DFT results

Task: estimate the hybrid DFT (HSE06) result for a Nb dopant on a Si site in 4H-SiC (P6_3mc) (4H polytype, charge 0, spin 1/2, on the quasi-cubic site of Si, about C1 symmetry, nucleus: Si with 4 C at 1.86 to 1.91 Å, 3.02 Å from the atom with the most spin) (remark: not fully relaxed).
Answer: atomic spin population (Voronoi partitioning) 0.013 electrons, spin-up minus spin-down s occupation in the atom's PAW sphere 0.004 electrons, p-orbital spin population in the atom's PAW sphere 0.003 electrons and d-orbital spin population in the atom's PAW sphere 0.002 electrons

Q: What does DD-PBE0 on HSE06 geometries give for La on Hf's site next to Ta on Hf's site in HfO2 (Pca21) (charge -3, spin 1/2, about C1 symmetry, nucleus: La with 8 O at 2.23 to 2.57 Å, part of the defect, 3.59 Å from the atom with the most spin) (remark: the electron may be partly the host's own)?
A: The atomic spin population (Voronoi partitioning) is 0.002 electrons.

Task: estimate the hybrid DFT (HSE06) result for a Ge dopant on an Al site next to a Mg dopant on an Al site in alpha-Al2O3 (charge +1, spin 1/2, about C1 symmetry, nucleus: Mg with 6 O at 1.93 to 2.11 Å, part of the defect, 2.01 Å from the atom with the most spin) (remark: HSE06, which gave the structure, may spread the hole too far).
Answer: atomic spin population (Voronoi partitioning) 0.001 electrons, spin-up minus spin-down s occupation in the atom's PAW sphere -0.001 electrons and d-orbital spin population in the atom's PAW sphere 0.001 electrons

Q: What does hybrid DFT (HSE06) give for a N dopant on an O site next to an O monovacancy in hexagonal La2O3 (P-3m1) (charge 0, spin 1/2, on the O site with 6 La at a mean 2.73 Å and the O site with 4 La at a mean 2.39 Å, about Cs symmetry, nucleus: La with 6 O at 2.30 to 2.71 Å, 3.91 Å from the atom with the most spin, mean of 2 alike)?
A: The atomic spin population (Voronoi partitioning) is 0.130 electrons, the spin-up minus spin-down s occupation in the atom's PAW sphere is 0.003 electrons, the p-orbital spin population in the atom's PAW sphere is 0.010 electrons, the d-orbital spin population in the atom's PAW sphere is 0.016 electrons and the f-projected spin magnetization within the atom's PAW sphere is 0.005 electrons.

Task: estimate the hybrid DFT (HSE06) result for a C dopant on a Si site next to a Ti dopant on a Si site in β-Si3N4 (P6_3/m) (charge -1, spin 1/2, about Cs symmetry, nucleus: Si with 4 N at 1.68 to 1.76 Å, 3.01 Å from the atom with the most spin, mean of 2 alike).
Answer: atomic spin population (Voronoi partitioning) 0.009 electrons, spin-up minus spin-down s occupation in the atom's PAW sphere 0.001 electrons, p-orbital spin population in the atom's PAW sphere 0.001 electrons and d-orbital spin population in the atom's PAW sphere 0.002 electrons

Task: estimate the DD-PBE0 on HSE06 geometries result for Cd on Ge's site in diamond-cubic Ge (Fd-3m) (at the measured lattice, charge 0, spin 1, about C3v symmetry, nucleus: Ge with 4 Ge at 2.44 to 2.46 Å, 2.44 Å from the atom with the most spin, mean of 6 alike) (remark: probably depends on the cell's size; sensitive to the k-mesh).
Answer: atomic spin population (Voronoi partitioning) 0.032 electrons

Task: estimate the DD-PBE0 on HSE06 geometries result for Pd on Zr's site in monoclinic ZrO2 (P21/c) (charge +2, spin 1, about C1 symmetry, nucleus: Zr with 7 O at 2.03 to 2.33 Å, 2.33 Å from the atom with the most spin) (remark: a lower, rearranged state exists).
Answer: atomic spin population (Voronoi partitioning) -0.021 electrons

Task: estimate the r2SCAN on HSE06 geometries result for Co on Ga's site in InGaZnO4 (P2/m) (Ga and Zn ordered in rows, charge -1, spin 3/2, about Cs symmetry, nucleus: Co with 5 O at 2.00 to 2.26 Å, part of the defect and with the most spin).
Answer: atomic spin population (Voronoi partitioning) 2.671 electrons

Task: estimate the hybrid DFT (HSE06) result for a B dopant on a Si site next to a F dopant on an O site in hafnon (HfSiO4) (charge +1, spin 1/2, about Cs symmetry, nucleus: Hf with 8 O at 2.04 to 2.38 Å, 2.38 Å from the atom with the most spin).
Answer: atomic spin population (Voronoi partitioning) -0.006 electrons, p-orbital spin population in the atom's PAW sphere -0.001 electrons and d-orbital spin population in the atom's PAW sphere -0.005 electrons

Q: What does hybrid DFT (HSE06) give for a Pt dopant on a Hf site in ZrHfO4 (Pc) (polar orthorhombic phase, Hf and Zr in alternate (001) planes, charge -3, spin 1/2, about C1 symmetry, nucleus: Zr with 7 O at 2.07 to 2.32 Å, 3.9 Å from the atom with the most spin) (remark: this charge is never the stable one)?
A: The atomic spin population (Voronoi partitioning) is 0.009 electrons, the spin-up minus spin-down s occupation in the atom's PAW sphere is 0.002 electrons, the p-orbital spin population in the atom's PAW sphere is 0.001 electrons and the d-orbital spin population in the atom's PAW sphere is 0.006 electrons.

Task: estimate the DD-PBE0 on HSE06 geometries result for Pt on a lattice site next to Se on a lattice site in Si-I (charge 0, spin 1, about C3v symmetry, nucleus: Si with 4 Si at 2.36 Å, 7.7 Å from the atom with the most spin, mean of 6 alike) (remark: the ground state is unsure; sensitive to the k-mesh).
Answer: atomic spin population (Voronoi partitioning) 0.014 electrons

Task: estimate the r2SCAN on HSE06 geometries result for a Fe dopant on a Ga site next to a P dopant on a N site in wurtzite GaN (P6_3mc) (charge 0, spin 5/2, about C3v symmetry, nucleus: Fe with 3 N at 1.95 Å and 1 P at 2.25 Å, part of the defect and with the most spin).
Answer: atomic spin population (Voronoi partitioning) 3.860 electrons

Task: estimate the DD-PBE0 on HSE06 geometries result for an O dopant on a P site next to a Si dopant on a Ga site in zinc-blende GaP (charge -1, spin 1/2, about C1 symmetry, nucleus: Si with 1 O at 1.60 Å and 3 P at 2.26 to 2.36 Å, part of the defect, 3.74 Å from the atom with the most spin) (remark: this charge is never the stable one).
Answer: atomic spin population (Voronoi partitioning) 0.006 electrons

Q: What does hybrid DFT (HSE06) give for a Cr dopant on a Ti site in antiferrodistortive TiSrO3 (charge -1, spin 3/2, about C1 symmetry, nucleus: Ti with 6 O at 1.91 to 2.02 Å, 3.88 Å from the atom with the most spin, mean of 3 alike) (remark: some of the distortion may be the host's own; its structure isn't quite that of the measured centre)?
A: The atomic spin population (Voronoi partitioning) is 0.009 electrons, the p-orbital spin population in the atom's PAW sphere is -0.001 electrons and the d-orbital spin population in the atom's PAW sphere is 0.009 electrons.

Q: What does DD-PBE0 on HSE06 geometries give for a Sb dopant on a Sn site next to a Zn dopant on a Sn site in rutile SnO2 (charge +1, spin 1, about C1 symmetry, nucleus: Sn with 6 O at 2.00 to 2.14 Å, 2.14 Å from the atom with the most spin)?
A: The atomic spin population (Voronoi partitioning) is -0.006 electrons.

Task: estimate the PBEsol on HSE06 geometries result for a Pt dopant on a Si site in zinc-blende SiGe (an ordered alloy, charge +1, spin 1/2, about C3v symmetry, nucleus: Ge with 3 Si at 2.39 to 2.40 Å and 1 Pt at 2.42 Å, 2.42 Å from the atom with the most spin) (remark: sensitive to the k-mesh).
Answer: atomic spin population (Voronoi partitioning) 0.158 electrons

Q: What does r2SCAN on HSE06 geometries give for Cd on Si's site in alpha-quartz SiO2 (P3221) (charge -1, spin 1/2, about C1 symmetry, nucleus: Si with 4 O at 1.60 to 1.66 Å, 1.66 Å from the atom with the most spin)?
A: The atomic spin population (Voronoi partitioning) is -0.007 electrons.

Task: estimate the hybrid DFT (HSE06) result for a Ge dopant on an Al site next to a N monovacancy in wurtzite AlN (charge -1, spin 1/2, about Cs symmetry, nucleus: Al with 4 N at 1.86 to 1.90 Å, 5.27 Å from the atom with the most spin, mean of 2 alike) (remark: this charge is never the stable one).
Answer: atomic spin population (Voronoi partitioning) 0.007 electrons, spin-up minus spin-down s occupation in the atom's PAW sphere 0.002 electrons, p-orbital spin population in the atom's PAW sphere 0.003 electrons and d-orbital spin population in the atom's PAW sphere 0.002 electrons